Computed values

Within MACE-MPA-0 (machine-learned potential), In4Ga3AlN8 (space group Pm) is found to have a Voigt–Reuss–Hill shear modulus of 63.50 GPa and a Hill-averaged Young's modulus of 162.4 GPa.

Y2ScInN4 (space group P2/m) was studied in PET-MAD-S 1.6 (machine-learned potential), where its Voigt–Reuss–Hill shear modulus equals 106.8 GPa, its Hill-averaged Young's modulus equals 264.4 GPa, its Voigt-Reuss-Hill Poisson ratio ν_VRH equals 0.238, its polycrystalline longitudinal sound velocity equals 7.115 km s⁻¹, its polycrystalline shear wave velocity equals 4.170 km s⁻¹ and its Debye temperature (elastic) equals 580.8 K.

Within PET-MAD-S 1.6 (machine-learned potential), HfGe5N8 (space group #82) is found to have a Voigt–Reuss–Hill shear modulus of 69.65 GPa, a Hill-averaged Young's modulus of 185.9 GPa, a c11 of 236.7 GPa, a c12 of 190.7 GPa, a c13 of 153.3 GPa and a c33 of 224.1 GPa.

Within PBE+D3(BJ), LiCl (space group P63mc) is found to have a Voigt–Reuss–Hill shear modulus of 7.87 GPa, a Hill-averaged Young's modulus of 21.53 GPa, a c11 of 37.28 GPa, a c12 of 23.08 GPa and a c13 of 21.19 GPa. In the lab, LiCl (NaCl structure, Fm-3m) shows a shear modulus of 19.23 GPa (polycrystal, 298 K, Voigt-Reuss-Hill average of single-crystal constants, from single-crystal elastic constants) and a Young's modulus of 47.97 GPa (polycrystal, 298 K, Voigt-Reuss-Hill average of single-crystal constants, from single-crystal elastic constants).

Within r²SCAN, KO3Cl phase II (space group R3m) is found to have a Voigt–Reuss–Hill shear modulus of 11.78 GPa, a Hill-averaged Young's modulus of 29.35 GPa, a c11 of 45.53 GPa, a c12 of 14.10 GPa and a c13 of 15.13 GPa.

ordered Sn0.5Si0.5C (space group #156) (ordered P3m1 structure with 38% unlike-atom pairs) was studied in PET-MAD-S 1.6 (machine-learned potential), where its Voigt–Reuss–Hill shear modulus equals 119.8 GPa, its Hill-averaged Young's modulus equals 292.1 GPa, its c11 equals 340.4 GPa, its c12 equals 104.1 GPa, its c13 equals 63.61 GPa and its c33 equals 419.2 GPa.

Within PET-OMAD-S (machine-learned potential), Hf3Cu4Ga2 (space group #189) is found to have a Voigt–Reuss–Hill shear modulus of 64.12 GPa, a Hill-averaged Young's modulus of 165.4 GPa, a c11 of 201.4 GPa, a c12 of 84.44 GPa, a c13 of 104.9 GPa and a c33 of 187.2 GPa.

ordered SnTe0.5S0.5 (space group #123) (at the lattice parameters of Pb2TeS) was studied in PET-OMat-S (machine-learned potential), where its Voigt–Reuss–Hill shear modulus equals 18.83 GPa, its Hill-averaged Young's modulus equals 46.11 GPa, its c11 equals 52.49 GPa, its c12 equals 26.88 GPa, its c13 equals 4.48 GPa and its c33 equals 74.25 GPa.

Within MACE-MPA-0 (machine-learned potential), CoCu5 (space group P-3m1) is found to have a Voigt–Reuss–Hill shear modulus of 52.02 GPa, a Hill-averaged Young's modulus of 138.5 GPa, a c11 of 236.7 GPa, a c12 of 105.5 GPa, a c13 of 75.50 GPa and a c33 of 247.0 GPa.

Within GGA-PBE, SrSnHf2O6 (space group #123) is found to have a Voigt–Reuss–Hill shear modulus of 89.57 GPa, a Hill-averaged Young's modulus of 227.6 GPa, a c11 of 329.5 GPa, a c12 of 83.11 GPa and a c13 of 82.22 GPa.

Within MACE-MPA-0 (machine-learned potential), rock-salt aluminium nitride is found to have a Voigt–Reuss–Hill shear modulus of 222.4 GPa, a Hill-averaged Young's modulus of 514.1 GPa and an energy relative to wurtzite of 173.4 meV atom⁻¹. Experimentally, AlN (P63mc) has a shear modulus of 130 GPa and a Young's modulus of 340 GPa (ceramic, 98% AlN).

BAlAsBi (space group #156) was studied in SevenNet-l3i5 (machine-learned potential), where its Voigt–Reuss–Hill shear modulus equals 26.91 GPa, its Hill-averaged Young's modulus equals 68.73 GPa, its c11 equals 81.29 GPa, its c12 equals 27.67 GPa, its c13 equals 29.42 GPa and its c33 equals 140.6 GPa.